tetragonal LaYTi₂O₆ (lanthanum yttrium titanium oxide) (P4/mmm) was studied in SCAN, where its DOS within ~0.2 eV of EF equals 0.410 states/eV per atom.

Within r²SCAN, cubic MoCr₄Al intermetallic (F4̄3m) (uniaxial [110] strain of +0.75%) is found to have a DOS within ~0.2 eV of EF of 0.549 states/eV per atom, a strain-induced change in total energy of 0.647 meV per atom and a tension-positive uniaxial stress of 2.113 GPa.

Within rMS-RPBEl, tetragonal HfZrZn₂Ga₄ intermetallic (I4/mmm) is found to have a DOS within ~0.2 eV of EF of 0.264 states/eV per atom.

tetragonal Ag₇Ni₂ intermetallic (I4/mmm) (initialized in the I4/mmm phase) was studied in SOGGA11, where its DOS within ~0.2 eV of EF equals 0.725 states/eV per atom.

Within r²SCAN, trigonal CaMgAg₂Al₂ intermetallic (P3̄m1) is found to have a DOS within ~0.2 eV of EF of 0.384 states/eV per atom.

tetragonal BaAl₄ intermetallic (I4/mmm) (biaxial ε∥ = +0.75%, (001) plane) was studied in PBEsol+D3, where its DOS within ~0.2 eV of EF equals 0.281 states/eV per atom, its strain-induced change in total energy equals 0.838 meV per atom and its average of the two in-plane principal stresses (tension taken as positive) equals 0.735 GPa.

Within r²SCAN+SOC, tetragonal La₂Ir₄GaSn₃ intermetallic (P4̄m2) is found to have a DOS within ~0.2 eV of EF of 0.586 states/eV per atom.

NpPt (Cmcm) (+1% biaxial strain in the (001) plane) was studied in HSE, where its DOS within ~0.2 eV of EF equals 0.529 states/eV per atom, its spin polarization around the Fermi energy equals 12.45 %, its largest on-site spin moment equals 3.790 μB, its strain-induced change in total energy equals 0.996 meV per atom and its average of the two in-plane principal stresses (tension taken as positive) equals 0.546 GPa.